When amorphous indium germanium oxide (In:Ge = 5:1 in atomic ratio) with interstitial hydrogen (155-atom supercell, sample 3) is calculated with HSE06 + transition-state theory with r2SCAN prefactors (remark: a learned potential made the glass; the activation energy is too high, to judge by measurements on In-Ga-Zn oxides), the effective activation energy of defect diffusion, charge state +1, 100 to 400 °C is 1.22 eV and the log10 of the frequency factor D0 for diffusion in cm²/s, charge +1, 100–400 °C is -1.0.
When hydrogen interstitial (H_i) in a-In-Ga-Sn-O with In:Ga:Sn = 4:1:1 (155-atom supercell, sample 3) is calculated with HSE06 (relaxed in HSE06) + transition-state theory with r2SCAN prefactors (remark: a learned potential made the glass; the activation energy is too high, to judge by measurements on In-Ga-Zn oxides; the highest saddle's energy is only estimated), the effective activation energy of defect diffusion, charge state +1, 100 to 400 °C is 1.31 eV and the log10 of the frequency factor D0 for diffusion in cm²/s, charge +1, 100–400 °C is -1.2.
We ran DD-PBE0 + transition-state theory with r2SCAN prefactors on amorphous tin zinc oxide (Sn:Zn = 1:1 in atomic ratio) with interstitial hydrogen (155-atom supercell, sample 3) (remark: a learned potential made the glass; the activation energy is too high, to judge by measurements on In-Ga-Zn oxides) and found that its effective activation energy of defect diffusion, charge state +1, 100 to 400 °C is 1.01 eV and its log10 of the frequency factor D0 for diffusion in cm²/s, charge +1, 100–400 °C is -2.3.
When hydrogen interstitial (H_i) in a-In-Sn-Zn-O with In:Sn:Zn = 4:1:1 (150-atom supercell, sample 2) is calculated with HSE06 (relaxed in HSE06) + transition-state theory with r2SCAN prefactors (remark: a learned potential made the glass; the activation energy is too high, to judge by measurements on In-Ga-Zn oxides), the effective activation energy of defect diffusion, charge state +1, 100 to 400 °C is 1.14 eV and the log10 of the frequency factor D0 for diffusion in cm²/s, charge +1, 100–400 °C is -1.4.